r2SCAN molecular dynamics predicts that one impact of a neutral 25 eV Ar atom on TiN(111), with a full layer of O in the places of the next N (along the normal, straight-in line passing 0.46 Å from O (z = +0.9 Å) and 1.34 Å from Ti (z = 0), z from the top, slab at 0 K) (remark: one trajectory, not a mean) has a maximum depth d_max of Ar below the topmost host atom (negative above it) of -1.32 angstrom, a projectile–N distance of closest approach of 2.94 angstrom, a projectile–O distance of closest approach of 1.58 angstrom, a projectile–Ti distance of closest approach of 1.99 angstrom, a peak recoil kinetic energy of any single Ti atom in the slab of 3.20 eV and a peak recoil kinetic energy of any single N atom in the slab of 2.29 eV.